Hf$_{2}$ZrSe$_{3}$Te$_{3}$ in P31m, No. 157 by HSE06+D3(BJ) (remark: doubtful: it includes the strain energy of another functional's geometry) -> formation energy referenced to the P3m1 phases of ZrSeTe and HfSeTe 0.133 meV/atom